Computed values

[r2SCAN] Ba4Ag3AuSb4 (C2): energy of mixing ΔE_mix (reference states: BaAgSb and BaAuSb, both in space group I41md) = 1.503 meV atom⁻¹